Calculated properties

CH₃CH(CH₃)OH on the (111) surface of rhodium precovered with 9.9 fluorine atoms per nm², 1.01 nm² cell
functional: rev-vdW-DF2
shortest H–Rh bond length between adsorbate and surface: 2.01 Å
shortest O–Rh bond length between adsorbate and surface: 2.08 Å
longest C–C bond in the adsorbed species: 1.52 Å
C-O bond length of the adsorbed species: 1.48 Å